Computed values

compound	symmetry	case	method	result
Chevrel phase Mo6InSe8	-	-	r2SCAN	formation energy from the elements -0.58 eV atom⁻¹
Au2Mo4Ca	R3m	-	r2SCAN	density 10.37 g/cm^3; energy above the lowest-energy combination of other phases 293 meV/atom; atomization energy per atom 4.53 eV atom⁻¹; DOS at the Fermi level 0.59 per eV per atom
WBi6O12	R-3	-	r2SCAN+rVV10	calculated electronic band gap 2.62 eV
strontium peroxide	I4/m	(120) face	r2SCAN	surface energy γ 0.38 J/m2